Simulation summary

With DFT (r2SCAN), we obtain for GdAuZn₂ (Cmcm, #63) a nearest neighbours (Zn–Zn) of 2.55 Å, a nearest neighbours (Au–Zn) of 2.71 Å and a nearest neighbours (Gd–Au) of 2.97 Å.
With DFT (r2SCAN), we obtain for La₂Ir₃PdSn₄ (P4̄m2, #115) a nearest neighbours (Ir–Sn) of 2.58 Å, a nearest neighbours (Pd–Sn) of 2.65 Å and a nearest neighbours (La–Ir) of 3.46 Å.